surface step CH<sub>3</sub>C(CH)C(CH<sub>2</sub>)CH<sub>3</sub>* + O* → CH<sub>3</sub>C(C)C(CH<sub>2</sub>)CH<sub>3</sub>* + OH* on the (0001) face of ruthenium by rev-vdW-DF2 → TS C···H distance (bond cleavage) 1.51 angstrom, transition-state H–O distance for the bond being formed 1.29 angstrom, abs(ν<sub>imag</sub>) at the TS, rigid slab 1605 cm⁻¹, q<sub>ads</sub>(TS), net Bader charge -1.33 e, ZPVE correction to the forward barrier height -0.13 eV